Computed values

DFT-r2SCAN run on F-decorated Σ13(510)/[001] STGB in bcc-W, interstitial, 3.91 solute atoms per nm² finished: smallest distance between an fluorine atom and any tungsten atom = 2.18 Å, Bader charge on the fluorine solute = -0.83 e, expansion normal to the boundary relative to the clean boundary = 0.41 Å